First-principles data

formula & case & method & remark & result \\
\hline
bare Cu(111) & bis(ethylcyclopentadienyl)ruthenium adsorbed on a full inhibitor layer of pyridine (bound by pyridine → C5H4N* + ½ H2; 4.7 per nm²), less one molecule per cell,, 1.48 nm² cell, gas at 10 Pa & transition-state theory on rev-vdW-DF2//r2SCAN+rVV10 & not checked against measurements; with estimated vibrations & log10(equilibrium coverage) of the molecularly adsorbed species at 250 °C, as a fraction of sites and with reactions neglected -7.5 \\
H2* on H-precovered Rh(111), 7.9 H nm⁻² & slab area 1.01 × 10⁻¹⁴ cm² per cell & RPBE//rev-vdW-DF2 & the same calculation in rev-vdW-DF2 missed its lab check on clean surfaces; it may split as it lands & E_ads − E_ads(clean surface), positive if weaker 0.10 eV \\
reaction Mo(N(CH3)2)4* → Mo(N(CH3)2)3* + N(CH3)2* on Si-terminated tetragonal MoSi2(112) precovered with 6.1 Cl per nm² & slab area 1.65 × 10⁻¹⁴ cm² per cell & optB88-vdW//rev-vdW-DF2 & the same calculation in rev-vdW-DF2 missed its lab check on clean surfaces' barriers; the surface itself rearranges; includes a transfer of charge that depends on the cell, and is probably overstated; the layer rearranges into a higher form than its reference, and a lower one may exist; the search may have missed a lower arrangement of the layer; may include a further rebuilding of the surface & activation barrier relative to the adsorbed reactant 1.96 eV \\
SO2 on H-terminated Si0.5Ge0.5(100)-(2×1), with one H per dimer atom & undissociated, 0.82 molecules/nm² & RPBE-D3//r2SCAN+rVV10 & not checked against measurements; one random arrangement of the alloy & binding energy to the surface (negative if bound) -0.22 eV \\